Computed values

r2SCAN+rVV10 predicts that the etch step (*Ge)SiH(OH)2 + HF(g) → *GeH + SiHF(OH)2(g) (HF breaking the last Si-Ge back bond) on Ge(111) with a single hydrogen atom chemisorbed on each first-layer germanium atom (computational cell spanning 1.25 nm² in the surface plane) has a length of the newly formed Ge–H bond in the product of 1.54 Å.

DD-PBE0 on HSE06 geometries gives Hf on Al's site next to a vacancy of Al in θ-Al2O3 in C2/m (charge -1, spin 1/2, on the Al site with 4 O at a mean 1.77 Å and the Al site with 6 O at a mean 1.93 Å, about Cs symmetry, nucleus: Hf with 6 O at 1.98 to 2.17 Å, part of the defect, 6.58 Å from the atom with the most spin) (remark: the isotropic part lacks core polarization) an isotropic hyperfine coupling constant of ¹⁷⁷Hf of -0.02 MHz and a dipolar ¹⁷⁷Hf hyperfine coupling constant T (A∥ = a$_{iso}$ + 2T) of 0.01 MHz.

LAK ΔSCF on r2SCAN geometries gives a Ga atom (with a share of the trapped electrons; neighbours O at 1.86, 1.90 and 1.91 Å; nearest metal In at 2.61 Å; 1.95 Å from the defect) at an O vacancy with one H 4.2 Å away (charge -1; as H on metal; the missing O was bonded to 2 In and 2 Ga; the metals nearest to the vacant site are In at 1.6 Å, Zn at 1.8 Å, Ga at 1.9 Å, Ga at 3.1 Å and Ga at 3.6 Å) in amorphous InGaZnO_x (In/Ga/Zn molar ratio 2/3/1) (remark: not checked against measurements; a learned potential made the glass; it may ionize in a larger cell; metals trap two of the electrons, and in HSE06 such forms are almost never as stable as charge +1; without the cell's charged background, about 0.2 eV higher per unit of positive charge) a core-electron binding energy shift ΔCEBE of Ga 2p from the Ga mean in the defect-free film of -0.80 eV.

RPBE//rev-vdW-DF2 predicts that CH$_{3}$O on the hfac-covered Ru(0001) surface (1.3 hfac nm⁻²) (1.59 nm² cell, hfac: hexafluoroacetylacetonate) (remark: the same calculation in rev-vdW-DF2 missed its lab check on clean surfaces) has a formation energy E$_{f}$ with respect to gaseous CH$_{4}$, H$_{2}$O and H$_{2}$ of 1.02 eV.

r2SCAN gives a Ga atom (bonded to 4 O; 2.89 Å from the defect) at an O vacancy (charge +2; the missing O was bonded to 3 Ga; nearest metals Ga at 1.7 Å, Ga at 2.4 Å, Ga at 2.7 Å, Ga at 2.9 Å and Ga at 3.2 Å) in a-GaZnO (Ga:Zn = 5:1) (remark: such values missed their lab check; a learned potential made the glass) a ⁷¹Ga quadrupolar coupling constant C_Q of 27.9 MHz and an electric-field-gradient (EFG) asymmetry η of 0.45.

LDA gives wurtzite GaN co-doped with Mg (12.5% of cation sites) and Mo (4.17% of cation sites) (zero pressure, single Ga$_{40}$Mg$_{6}$Mo$_{2}$N$_{48}$ SQS realization, uniform (no nucleation or domain walls) switching through the layered hexagonal structure) (remark: the same calculation in r2SCAN+rVV10 missed its lab check; real films switch at far lower fields) an intrinsic coercive field for forward switching, from the steepest slope of the energy path of 29.4 MV/cm and an intrinsic switching field from the maximum slope of the energy path, backward of 29.9 MV/cm.

HSE06 gives Nb on Si's site in β-Si3N4 in P63/m (charge -1, spin 1, about Cs symmetry, nucleus: Si with 4 N at 1.66 to 1.76 Å, 3.03 Å from the atom with the most spin, mean of 2 alike) (remark: the isotropic part lacks core polarization) a ²⁹Si HFC A$_{xx}$ (principal value of smallest magnitude) of -13.4 MHz, an intermediate-magnitude principal value of the ²⁹Si hyperfine tensor of -15.0 MHz and a largest-magnitude principal value of the ²⁹Si hyperfine tensor of -16.8 MHz.

transition-state theory on rev-vdW-DF2 with r2SCAN+rVV10's prefactor gives a single Ge adatom on the bare wurtzite ZnO(10$\bar{1}$0) surface (remark: the same calculation in r2SCAN+rVV10 missed its lab check on barriers; the adatom is metastable, as it's lower once it enters or rearranges the surface; the prefactor is assumed, and may be tenfold off) a per-path rate constant for hopping in the lowest-barrier direction at 25 °C of 3.8e+09 s⁻¹, a per-path rate constant for hopping in the lowest-barrier direction at 100 °C of 1.3e+10 s⁻¹ and a per-path rate constant for hopping in the lowest-barrier direction at 250 °C of 5.5e+10 s⁻¹.

r2SCAN predicts that Zr diffusion via vacancies in IrO$_{2}$ in P4$_{2}$/mnm, No. 136 (substitutional on the Ir site, paired with V_Ir) (remark: a structure wasn't relaxed in its final electronic state) has a net atomic charge of Zr from Bader analysis, lowest-energy state of 2.65 e, a Zr magnetic moment in the lowest-energy configuration of 0 μ_B, a defect relaxation volume in the ground state of 0.3 Å^3 and a shortest Zr–O interatomic distance in the most stable configuration of 1.94 Å.

r2SCAN gives an O atom (bonded to 1 In and 2 Ga; 2.91 Å from the defect) at an O vacancy with one H 2.3 Å away (charge -1; as H on metal; the missing O was bonded to 4 In; the metals nearest to the vacant site are Ga at 1.6 Å, In at 2.2 Å, In at 2.3 Å, In at 2.6 Å and In at 3.7 Å) in a-InGaO (In:Ga = 3:1) (remark: such values missed their lab check; a learned potential made the glass; it may ionize in a larger cell; metals trap two of the electrons, and in HSE06 such forms are almost never as stable as charge +1) a ¹⁷O quadrupole coupling constant (C_Q) of 4.63 MHz and an electric-field-gradient (EFG) asymmetry η of 0.15.

RPBE predicts that O-vacancy defect near the interface of an amorphous Al$_{2}$O$_{3}$ film on amorphous SiO$_{2}$ (0.9 Å into the amorphous SiO2 from interface 1, total charge 0, reaction: Si-Si + a free H atom → Si• + H-Si, or a bridge of H) (remark: one path at one site in one model; the start is hardly a minimum; the reactants have a lower arrangement; not checked against measurements) has an activation energy of the forward reaction of 0.06 eV and an energy change of the reaction (products minus reactants) of -0.37 eV.

B3LYP-D4/C-PCM gives the intermediate in the aqueous cleavage of the Si-C bond of Si(OH)F2-CH3 (a cluster model of a low-k organosilicate) by H3PO4 (3 further explicit waters, etchant at 1 mol/L, associative path; at this point: adduct) an internuclear distance of the scissile Si–C bond to the leaving group of 1.854 Å.

rev-vdW-DF2 predicts that the reaction Rh(cod)(Cp)* → Rh(cod)* + (Cp)* on Rh(211) precovered with 7.3 CO per nm² (1.78 nm² cell, cod: 1,5-cyclooctadiene) (remark: this method missed its lab check on clean surfaces' barriers; an adsorbate's ring lies on the surface, and has nearly left its metal) has an activation barrier relative to the adsorbed reactant of 0.15 eV.

HSE06 gives the Zr–vacancy complex (Zr$_{\mathrm{Al}}$–V$_{\mathrm{N}}$) in wurtzite AlN (charge +1, spin 1/2, about Cs symmetry, nucleus: Al with 4 N at 1.87 to 1.89 Å, 3.18 Å from the atom with the most spin, mean of 2 alike) a ²⁷Al nuclear quadrupole coupling constant (NQCC) of -3.35 MHz, an EFG asymmetry (V$_{xx}$ − V$_{yy}$)/V$_{zz}$ of 0.40, a ∫(ρ↑ − ρ↓) dV over the atom's Voronoi cell of 0.003 electrons, a s-projected spin magnetization within the atom's PAW sphere of 0.001 electrons and a site-projected net spin of p character (PAW sphere) of 0.001 electrons.

HSE06 on r2SCAN+rVV10 geometries gives polar orthorhombic (Pca21) Hf$_{0.5}$Zr$_{0.5}$O$_{2}$ with Ba on 3.12% of the cation sites and compensating vacancies on 1.56% of the O sites (on a (111) polar-phase template at -2% epitaxial strain, in its own energetically favored orientation, one Zr$_{16}$Hf$_{15}$BaO$_{63}$ quasirandom configuration) (remark: not checked against measurements) an energy difference from the polar Pca2_1 film, E − E$_{film}$(Pca2_1) of 0.0 meV per formula unit.

PBEsol ΔSCF on r2SCAN+rVV10 geometries gives a Cl atom (bonded to Ta; accepting 2 H bonds from O; one of 3 alike) of intact adsorbed TaCl5 on hydroxylated monoclinic ZrO2(-111), with 4.5 bridging OH per nm² (coverage 0.75 per nm²) (remark: not checked against measurements; a bond of the surface opens) a core-level Cl 2p3/2 binding-energy shift relative to Cl bonded to Ta in gaseous TaCl$_{5}$, a mean over 5 such atoms of -2.27 eV.